| crystal | space group | functional | remark | energy of mixing from Cs2CaTe2 and Cs2CaS2 in the Ibam structure [meV/atom] |
|---|---|---|---|---|
| orthorhombic Cs$_2$CaTeS | #46 | PET-OMat-S (machine-learned potential) | doubtful: the cell and its end members may not have kept one structure | 6.762 |